Calculated properties

Task: estimate the r²SCAN result for Ba4SrAu5(1 1 0) surface (P4/mmm) (film 11.0 angstroms in thickness).
Answer: mean distance to the nearest neighbour 3.274 Å, distance between the film's outermost nuclei 8.663 Å and shortest distance between two atoms 3.151 Å

Q: What does HSE06+D3 give for a 2D sheet of Sb2SSe2 (R3m) (2 layers thick)?
A: The mean distance to the nearest neighbour is 2.763 Å, the height between the outermost atoms is 16.38 Å and the mean spacing of the layers is 9.666 Å.

Task: estimate the r²SCAN result for Ca2Ni2Zn(1 0 0) surface (Immm) (film 8.2 angstroms in thickness).
Answer: mean distance to the nearest neighbour 2.539 Å, distance between the film's outermost nuclei 6.551 Å and shortest distance between two atoms 2.315 Å

Q: What does r²SCAN give for Ti6BP2(10-10) surface (P-62m) (film 16.9 angstroms in thickness)?
A: The mean distance to the nearest neighbour is 2.446 Å, the distance between the film's outermost nuclei is 15.55 Å and the shortest distance between two atoms is 2.301 Å.